Computed values

compound  symmetry  system  theory  lowest optical phonon at the zone centre (negative if imaginary) [cm⁻¹]
TiWAs2  Imm2  +1% biaxial strain in the (010) plane, other dimensions held  optB88-vdW  128.5
MgSnN2  R3m  +3% uniaxial strain along [0001], other dimensions held  DFT (PBE)  123.1
MoNbCN  P3m1  -  PET-OMAD-S (machine-learned potential)  209.3
Hf2AgCd  P4mm  +1.5% biaxial strain in the (001) plane  PET-OMAD-S (machine-learned potential)  84.52